DFT (LDA) predicts that a (101) slab of cassiterite (tin(IV) oxide) (10.7 Å film) (remark: doubtful: it includes the strain energy of another functional's geometry) has a surface energy of 1.9 J/m2.
DFT (r2SCAN) gives Nb$_3$Mo$_5$ (Im$\bar{3}$m, no. 229) a density of states within about 0.4 eV of the Fermi level of 0.544 states/eV per atom.